When gaseous Ga(O)Me (name: methyloxogallium) is calculated with ωB97M-V//ωB97X-D3(BJ), the RMS orbital radius of the additional electron in the relaxed negative ion is 2.2 angstrom.
We ran ωB97M-V//ωB97X-D3(BJ) on gaseous MnBr(CO)5 (name: bromopentacarbonylmanganese) and found that its RMS orbital radius of the additional electron in the relaxed negative ion is 2.1 angstrom.
When gaseous RhH(CO)3 (name: tricarbonylhydridorhodium) is calculated with ωB97M-V//ωB97X-D3(BJ), the RMS orbital radius of the additional electron in the relaxed negative ion is 2.1 angstrom.
We ran ωB97M-V//ωB97X-D3(BJ) on gaseous InMe2(NH2) (name: amidodimethylindium) and found that its RMS orbital radius of the additional electron in the relaxed negative ion is 2.5 angstrom.
When gaseous W(CO)4 (name: tetracarbonyltungsten) is calculated with ωB97M-V//ωB97X-D3(BJ), the RMS orbital radius of the additional electron in the relaxed negative ion is 2.2 angstrom.
We ran ωB97M-V//ωB97X-D3(BJ) on gaseous W(CO)5(NH3) (name: amminepentacarbonyltungsten) and found that its RMS orbital radius of the additional electron in the relaxed negative ion is 2.9 angstrom.
We ran ωB97M-V//ωB97X-D3(BJ) on gaseous ZnMe(SiH3) (name: methyl(silyl)zinc) (remark: the ion is at best metastable) and found that its RMS orbital radius of the additional electron in the relaxed negative ion is 2.7 angstrom.
We ran ωB97M-V//ωB97X-D3(BJ) on gaseous Sb(SiMe3)3 (name: tris(trimethylsilyl)antimony) (remark: the ion is at best metastable) and found that its RMS orbital radius of the additional electron in the relaxed negative ion is 2.7 angstrom.
When gaseous Ru(CO)2(NH3) (name: amminedicarbonylruthenium) is calculated with ωB97M-V//ωB97X-D3(BJ), the RMS orbital radius of the additional electron in the relaxed negative ion is 2.3 angstrom.
We ran ωB97M-V//ωB97X-D3(BJ) on gaseous GaMe2(iBu) (name: isobutyldimethylgallium) (remark: the ion is at best metastable) and found that its RMS orbital radius of the additional electron in the relaxed negative ion is 2.4 angstrom.
We ran ωB97M-V//ωB97X-D3(BJ) on gaseous Rh(SiH3)(CO)4 (name: tetracarbonyl(silyl)rhodium) and found that its RMS orbital radius of the additional electron in the relaxed negative ion is 2.4 angstrom.
When gaseous GaMe2Br (name: bromodimethylgallium) is calculated with ωB97M-V//ωB97X-D3(BJ), the RMS orbital radius of the additional electron in the relaxed negative ion is 2.2 angstrom.
When gaseous In(CF3)2 (name: bis(trifluoromethyl)indium) is calculated with ωB97M-V//ωB97X-D3(BJ), the RMS orbital radius of the additional electron in the relaxed negative ion is 2.1 angstrom.
When gaseous MnCl(CO)3 (name: tricarbonylchloromanganese) is calculated with ωB97M-V//ωB97X-D3(BJ), the RMS orbital radius of the additional electron in the relaxed negative ion is 1.5 angstrom.
We ran ωB97M-V//ωB97X-D3(BJ) on gaseous AlMe2(StBu) (name: (tert-butanethiolato)dimethylaluminium) and found that its RMS orbital radius of the additional electron in the relaxed negative ion is 2.4 angstrom.
We ran ωB97M-V//ωB97X-D3(BJ) on gaseous MoCl(NCMe) (name: (acetonitrile)chloromolybdenum) (remark: spin-contaminated) and found that its RMS orbital radius of the additional electron in the relaxed negative ion is 1.9 angstrom.